Calculations on SmGaN [P4/nmm] with r²SCAN yield a shear modulus G of 62 GPa and an elastic modulus (E) of 160 GPa.

Calculations on AcCoAl [C2/m] with r²SCAN yield a shear modulus G of 28 GPa and an elastic modulus (E) of 71 GPa.

With r²SCAN, we obtain for Hf3Hg2B4 [P-3m1] a shear modulus G of 78 GPa and an elastic modulus (E) of 201 GPa.

With r²SCAN, we obtain for SrLaGaSnO6 [P21] a shear modulus G of 82 GPa and an elastic modulus (E) of 211 GPa.

Calculations on Nd6O7Se2 [P-3m1] with r²SCAN yield a shear modulus G of 53 GPa and an elastic modulus (E) of 139 GPa.

Calculations on VSiO3 [R-3] with r2SCAN+U yield a shear modulus G of 141 GPa and an elastic modulus (E) of 351 GPa.

With r²SCAN, we obtain for cadmium metaborate [P63] a shear modulus G of 96 GPa and an elastic modulus (E) of 247 GPa.

Calculations on MgInF3 [Pm-3m] with r2SCAN+rVV10 yield a shear modulus G of 41 GPa and an elastic modulus (E) of 104 GPa.

Calculations on FeIr4Ga3 [R3] with r²SCAN yield a shear modulus G of 80 GPa and an elastic modulus (E) of 215 GPa.

With r²SCAN, we obtain for Rb4V2O7 [C2/m] a shear modulus G of 17 GPa and an elastic modulus (E) of 43 GPa.

With r²SCAN, we obtain for Li3Ni2Zn8 [I-43m] a shear modulus G of 29 GPa and an elastic modulus (E) of 78 GPa.

With r2SCAN+rVV10, we obtain for ordered Ge0.25Si0.75C [P63mc] a shear modulus G of 190 GPa and an elastic modulus (E) of 444 GPa.